Simulation summary

At the r2SCAN meta-GGA level, orthorhombic Cu2Ni in Cmcm, orthorhombic shows a Debye temperature from elastic constants of 411.9 K.
At the DFT (PBEsol) level, BaCaAsH in P63mc shows a Debye temperature from elastic constants of 223.9 K.
According to r2SCAN meta-GGA, tetragonal Rb2NaZnF6 in I4/mmm, tetragonal (at the lattice parameters of K2NaZnF6) has a Debye temperature from elastic constants of 351.8 K.
At the r2SCAN meta-GGA level, orthorhombic Ba2Ru4As3P in Amm2, orthorhombic shows a Debye temperature from elastic constants of 293.8 K.
According to SevenNet-l3i5 (machine-learned potential), monoclinic Ca2HfBiO6 in P2_1/c, monoclinic has a Debye temperature from elastic constants of 434.8 K.
At the DFT (PBEsol) level, monoclinic Pt16BiP in C2/m, monoclinic shows a Debye temperature from elastic constants of 185.9 K.
At the r2SCAN meta-GGA level, ZrSiSe4 in I41/amd shows a Debye temperature from elastic constants of 303.6 K.
According to DFT (PBEsol), rhombohedral Li2MgZnN2 in R3m, rhombohedral has a Debye temperature from elastic constants of 742.0 K.
At the DFT (PBEsol) level, monoclinic Cs2PtIClBr2 in Pm, monoclinic shows a Debye temperature from elastic constants of 107.7 K.
At the PET-OMat-S (machine-learned potential) level, Nb3V3Fe2 in C2/m shows a Debye temperature from elastic constants of 382.9 K.
According to DFT (PBEsol), rhombohedral ScYAsSb in R3m, rhombohedral has a Debye temperature from elastic constants of 317.6 K.
According to r2SCAN meta-GGA, Sn3HfO8 in C222 has a Debye temperature from elastic constants of 391.7 K.
At the DFT (PBEsol) level, tetragonal CsLiHgTe2 in I-4m2, tetragonal shows a Debye temperature from elastic constants of 145.4 K.
According to DFT (PBEsol), Y2ScIrIn3Sn2 in Amm2 has a Debye temperature from elastic constants of 286.0 K.
At the r2SCAN meta-GGA level, orthorhombic Sc2BiSe in Pmmn, orthorhombic shows a Debye temperature from elastic constants of 295.4 K.
According to r2SCAN meta-GGA, orthorhombic TaW3Ir2 in Cmmm, orthorhombic has a Debye temperature from elastic constants of 268.8 K.